## ZrTe2 (C2/m), Br substituting for Te, 1 in 24
r2SCAN+D3(BJ) results
N(E) within ~0.4 eV of E$_{F}$: 0.275 states/eV per atom

## Cu2GaAlS2Se2 (C2), Cl substituting for S, 12.5% Cl
HSE06 hybrid DFT results
computed maximum gap around the Fermi energy: 0.900 eV
computed occupied-unoccupied gap: 0.702 eV
net spin magnetic moment per cell: 1 Bohr magnetons
maximum site-projected spin moment: 0.315 Bohr magnetons

## intermetallic TiIrRhGa (I$\bar{4}$m2, #119), V$_{\mathrm{Ga}}^{0}$ center, 32-atom cell, μ$_{i}$ = μ$_{i}$(pure element)
r2SCAN+SOC results
remark: doubtful: it includes the strain energy of another functional's geometry
E$_{form}$: 2.84 eV

## Sn$_{3}$Ge$_{7}$Si$_{2}$ (Cm, #8), Al$_{\mathrm{Ge}}$ center (site 3 of 7), 1 out of 21
MS0 results
remark: doubtful: it includes the strain energy of another functional's geometry
substitutional energy: 0.10 eV